Simulation summary

When Zr₅Mn₄Ni [P4/mmm, tetragonal] is calculated with r2SCAN, the electron occupation of the 4d subshell per zirconium atom is 3.3, the centroid of the occupied Zr 4d PDOS (EF = 0) is -1.79 eV, the electron occupation of the 3d subshell per manganese atom is 5.6, the centroid of the occupied Mn 3d PDOS (EF = 0) is -2.60 eV, the electron occupation of the 3d subshell per nickel atom is 8.8 and the centroid of the occupied Ni 3d PDOS (EF = 0) is -2.23 eV.